DFT results

InAl3P3As (C2), neutral Al vacancy (next to 1 As and 3 P), 48-atom cell, from the pure elements
functional: MACE-MPA-0 (machine-learned potential)
ΔE_f: 2.9 eV